Simulation summary

Formula  Space group  Functional  Result
CaMg2Pd2Sn2  R-3m  r2SCAN  average atomic basin volume of calcium from Bader analysis 15.7 Å^3; average atomic basin volume of magnesium from Bader analysis 6.3 Å^3; average atomic basin volume of palladium from Bader analysis 27.4 Å^3; average atomic basin volume of tin from Bader analysis 34.3 Å^3
intermetallic La2Pd6Cu  C2/m  r2SCAN  average atomic basin volume of lanthanum from Bader analysis 20.5 Å^3; average atomic basin volume of palladium from Bader analysis 19.0 Å^3; average atomic basin volume of copper from Bader analysis 13.5 Å^3
C12H8Ag2FeN8  C2/c  r²SCAN+rVV10  average atomic basin volume of silver from Bader analysis 21.3 Å^3; average atomic basin volume of iron from Bader analysis 7.7 Å^3; average atomic basin volume of carbon from Bader analysis 10.7 Å^3; average atomic basin volume of nitrogen from Bader analysis 14.9 Å^3; average atomic basin volume of hydrogen from Bader analysis 6.1 Å^3
K3AlSb2 (potassium aluminum antimonide)  Ibam  r²SCAN+rVV10  average atomic basin volume of potassium from Bader analysis 26.1 Å^3; average atomic basin volume of aluminum from Bader analysis 11.5 Å^3; average atomic basin volume of antimony from Bader analysis 64.6 Å^3
C12H14Cl2N2Sn  P21/c  r²SCAN+rVV10  average atomic basin volume of nitrogen from Bader analysis 13.9 Å^3; average atomic basin volume of hydrogen from Bader analysis 6.1 Å^3; average atomic basin volume of tin from Bader analysis 13.9 Å^3; average atomic basin volume of carbon from Bader analysis 11.2 Å^3; average atomic basin volume of chlorine from Bader analysis 32.5 Å^3
intermetallic Ta2Ru3Ga  Cmmm  r2SCAN  average atomic basin volume of tantalum from Bader analysis 12.8 Å^3; average atomic basin volume of ruthenium from Bader analysis 17.4 Å^3; average atomic basin volume of gallium from Bader analysis 12.1 Å^3
intermetallic MnIrZn2  Fm-3m  r2SCAN  average atomic basin volume of manganese from Bader analysis 11.2 Å^3; average atomic basin volume of iridium from Bader analysis 20.7 Å^3; average atomic basin volume of zinc from Bader analysis 11.4 Å^3
intermetallic Sr2ZnGa3  Fmmm  r2SCAN  average atomic basin volume of strontium from Bader analysis 20.9 Å^3; average atomic basin volume of zinc from Bader analysis 25.4 Å^3; average atomic basin volume of gallium from Bader analysis 28.8 Å^3
intermetallic YTaFe2  P4/mmm  r2SCAN  average atomic basin volume of yttrium from Bader analysis 16.6 Å^3; average atomic basin volume of tantalum from Bader analysis 16.1 Å^3; average atomic basin volume of iron from Bader analysis 19.1 Å^3
intermetallic CrAgAl2  P4/mmm  r2SCAN  average atomic basin volume of chromium from Bader analysis 15.6 Å^3; average atomic basin volume of silver from Bader analysis 20.5 Å^3; average atomic basin volume of aluminum from Bader analysis 12.1 Å^3
Zr7Rh3  P63mc  r2SCAN  average atomic basin volume of zirconium from Bader analysis 18.2 Å^3; average atomic basin volume of rhodium from Bader analysis 27.2 Å^3
intermetallic CrCo5  C2/m  r2SCAN  average atomic basin volume of chromium from Bader analysis 10.0 Å^3; average atomic basin volume of cobalt from Bader analysis 11.3 Å^3
Sc9Mg5Ni4  P4/mmm  r2SCAN  average atomic basin volume of scandium from Bader analysis 14.4 Å^3; average atomic basin volume of magnesium from Bader analysis 20.6 Å^3; average atomic basin volume of nickel from Bader analysis 31.9 Å^3
intermetallic Pd14PtZn  P4/mmm  r2SCAN  average atomic basin volume of palladium from Bader analysis 15.0 Å^3; average atomic basin volume of platinum from Bader analysis 16.7 Å^3; average atomic basin volume of zinc from Bader analysis 11.1 Å^3
Cr2MnIrN (chromium manganese iridium nitride)  Pmm2  r2SCAN  average atomic basin volume of chromium from Bader analysis 9.6 Å^3; average atomic basin volume of manganese from Bader analysis 9.7 Å^3; average atomic basin volume of iridium from Bader analysis 22.3 Å^3; average atomic basin volume of nitrogen from Bader analysis 9.0 Å^3
Te6O11Cl2  Cmcm  r²SCAN+rVV10  average atomic basin volume of tellurium from Bader analysis 16.1 Å^3; average atomic basin volume of chlorine from Bader analysis 28.4 Å^3; average atomic basin volume of oxygen from Bader analysis 13.7 Å^3
NaInNpS4  Imma  r²SCAN+rVV10  average atomic basin volume of sodium from Bader analysis 10.0 Å^3; average atomic basin volume of indium from Bader analysis 15.4 Å^3; average atomic basin volume of neptunium from Bader analysis 19.5 Å^3; average atomic basin volume of sulfur from Bader analysis 32.7 Å^3
Ba2CePaP4 (barium cerium protactinium phosphide)  P2/m  r²SCAN+rVV10  average atomic basin volume of barium from Bader analysis 27.9 Å^3; average atomic basin volume of cerium from Bader analysis 21.2 Å^3; average atomic basin volume of protactinium from Bader analysis 21.2 Å^3; average atomic basin volume of phosphorus from Bader analysis 32.6 Å^3
Sr2IrCu3Ge4  P-4m2  r2SCAN  average atomic basin volume of strontium from Bader analysis 17.6 Å^3; average atomic basin volume of iridium from Bader analysis 23.6 Å^3; average atomic basin volume of copper from Bader analysis 15.7 Å^3; average atomic basin volume of germanium from Bader analysis 19.9 Å^3
intermetallic CrNi9Cu2  P4/mmm  r2SCAN  average atomic basin volume of chromium from Bader analysis 9.5 Å^3; average atomic basin volume of nickel from Bader analysis 11.0 Å^3; average atomic basin volume of copper from Bader analysis 10.5 Å^3
intermetallic Ca2Zn6Sn  P-3m1  r2SCAN  average atomic basin volume of calcium from Bader analysis 14.6 Å^3; average atomic basin volume of zinc from Bader analysis 19.0 Å^3; average atomic basin volume of tin from Bader analysis 31.1 Å^3
intermetallic Zr3Rh2Pd  P4/mmm  r2SCAN  average atomic basin volume of zirconium from Bader analysis 13.9 Å^3; average atomic basin volume of rhodium from Bader analysis 21.9 Å^3; average atomic basin volume of palladium from Bader analysis 22.3 Å^3
intermetallic Mn3RhAl4  P2/m  r2SCAN  average atomic basin volume of manganese from Bader analysis 16.0 Å^3; average atomic basin volume of rhodium from Bader analysis 23.8 Å^3; average atomic basin volume of aluminum from Bader analysis 9.4 Å^3
KOH·4H2O  P21/c  r²SCAN+rVV10  average atomic basin volume of potassium from Bader analysis 19.9 Å^3; average atomic basin volume of oxygen from Bader analysis 18.9 Å^3; average atomic basin volume of hydrogen from Bader analysis 1.8 Å^3